Computed values

crystal, symmetry, functional, result
Rb2As3, Fmmm, r²SCAN+rVV10, rms displacement along one axis at 0 K (Rb) 0.056 Å; rms displacement along one axis at 0 K (As) 0.054 Å
NiAu2F8, P21/c, r²SCAN+U, rms displacement along one axis at 0 K (Ni) 0.043 Å; rms displacement along one axis at 0 K (Au) 0.034 Å; rms displacement along one axis at 0 K (F) 0.066 Å